| Formula | Symmetry | System | Theory | Density of states within about 0.2 eV of the Fermi energy [states/eV per atom] | E(ε) − E(0) [meV/atom] | σ_uniaxial (tensile > 0) [GPa] |
|---|---|---|---|---|---|---|
| HfTi3Si2Ge2 | Pm | +1% uniaxial strain along [100] | DFT-PBE | 0.298 | 1.196 | 2.312 |